Simulation summary

Compound, Space group, System, Theory, Remark, Classical barrier for electron capture at charge state 0 (configuration-coordinate diagram) [eV], Marcus barrier for electron capture in charge state 0 [eV]
HfZrO4, Pc, "Si on Hf's site, net spin 0 μB at charge 0 and 1 μB at charge -1, in a metastable form at charge 0", r²SCAN, "from an extrapolated curve; such barriers missed their lab check, and real ones can be far lower", 0.28, 0.23